DFT results

r2SCAN gives an O atom (bonded to 1 In, 1 Ga and 1 Zn; 3.47 Å from the defect) at an O vacancy (charge +2; the missing O was bonded to 2 In and 1 Zn; nearest metals Zn at 2.8 Å, In at 2.9 Å, Zn at 3.2 Å, In at 3.3 Å and Ga at 3.6 Å) in a-InGaZnO4 (low density, 5.53 g/cc) (remark: not checked against measurements; a learned potential made the glass; without the cell's charged background, about 0.2 eV higher per unit of positive charge; with the core hole its sign may differ) an initial-state chemical shift of the O 1s binding energy from its mean in the defect-free film of -0.22 eV and a ΔEB(O 1s, initial state) with respect to the same site in the defect-free cell of 0.07 eV.